DFT results

- an O vacancy in amorphous InGaZnO4, mean over samples: HISS + transition-state theory with r²SCAN prefactors (remark: a learned potential made the glass; not checked against measurements) log10(D [cm²/s]) (q = +2, T = 100 °C) -22.2, log10(D [cm²/s]) (q = +2, T = 200 °C) -17.8, log10(D [cm²/s]) (q = +2, T = 300 °C) -14.9, log10(D [cm²/s]) (q = +2, T = 400 °C) -12.9